First-principles data

compound	space group	theory	remark	result
Ba2SmBiO6	R-3	HSE	4f levels left out	computed energy band gap 3.7 eV
Ra2UPuO6	Fm-3m	r2SCAN+U	-	computed energy band gap 0.8 eV
Y3Ag4Si4	Immm	r²SCAN	-	small-sphere absorption in water over the 400–700 nm range 12 μm²/μm³; small-sphere absorption in water over the 700–1350 nm range 5.5 μm²/μm³
LiPdF4	P21/c	r²SCAN	-	electron DOS effective mass 9.0 m0; Nc at 300 K 6.7e+20 per cm³; spacing of the two lowest conduction bands in the spin channel of the CBM 0.00 eV; effective mass of a hole (m*h) 19 m0; mh* (DOS) 17 m0; effective DOS Nv (T = 300 K) 1.8e+21 per cm³